Calculations on the (101) surface of LiZnPSe₄ (space group I4̄) with r²SCAN+rVV10 yield a specific surface energy of 0.39 J m⁻².

Calculations on CoPtO₃ (space group R3̄) (element: O, hole: whole) with r²SCAN, with a whole hole yield a first inflection point of the O K-edge with a full core hole of 530.5 eV, a full-core-hole first-peak position in O 1s XAS of 531.0 eV, an absorption cross-section at the first O K-edge peak with a full core hole of 1.844 Mb and a photon energy of the most intense O 1s NEXAFS resonance with a full core hole of 531.0 eV.

Calculations on Bi₂GeTe₄ (space group R3̄m) (temperature: 600, bands: hse06, carriers: holes, doping: 19) with r²SCAN's bands fitted to HSE06's (with spin-orbit coupling) yield a HSE06+SOC band gap of the bands used of 0.07 eV.

Calculations on RbKBi2O6 (space group P4/mmm) with r²SCAN yield a bulk elastic modulus of 104 GPa.

Calculations on Sc₃Hf₆Ir₆PdPt₂Bi₃Sb₆ (space group Imm2) with Meep, on r²SCAN with the gap of HSE06 (remark: a lower bound) yield an extinction ratio of the wire-grid polariser at a wavelength of 365 nm of 67.6 dB.

With r²SCAN, we obtain for Sc₂PdB₃C₃Bi (space group P6̄) a volume per atom of 14.0 Å³/atom.

Calculations on SrPbHg₆Ti₈O₂₄ (space group R3̄) with r²SCAN with the gap of HSE06, with independent particles yield an imaginary refractive index k of the film at 633 nm of 0.00 and a film RI at 633 nm of 2.58.

With HSE06, we obtain for CeTa₃S₆ (space group R32) a theoretical electronic band gap of 1.19 eV.